First-principles data

Al3Pd2La5 [Cmcm] was studied in r2SCAN, where its occupation n_3p per Al atom equals 2.1 and its occupied Al 3p band center relative to the Fermi level equals -1.51 eV. Within r2SCAN, Au5Ag2Cu4 [C2/m] is found to have a DOS at the Fermi level (SOC included) of 0.27 per eV per atom.